compound; symmetry; method; calculated density [g/cm³]; energy relative to competing phases [meV/atom]; atomization energy per atom [eV per atom]; density of states at the Fermi level [per eV per atom]
Cs3Pd4Sn2; Fmmm; r²SCAN+rVV10; 4.85; 95; 3.29; 0.55